Computed values

Calculations on tetragonal Co4Sc5Ge (No. 123) with PET-OMat-S (machine-learned potential) yield a C44 of 52.63 GPa, a Hill-averaged Poisson ratio of 0.322, a speed of sound (longitudinal, polycrystalline) of 5.407 km/s, a polycrystalline transverse sound velocity of 2.769 km/s and a ΘD (elastic) of 366.4 K.

With GW (G0W0@r2SCAN), we obtain for a 2D slab of Mo2S2SeTe (ε_biax = +1.6% in plane) a calculated band gap of 2.08 eV.

Calculations on ZnSnSb2 (I-42d) (+0.8% uniaxial strain along [110]) with HSE06 yield an average volume per atom of 31.8 Å^3/atom.

Calculations on MnIr2Ge (Fm-3m) with LDA yield a net magnetization of 1.22 μ_B/atom.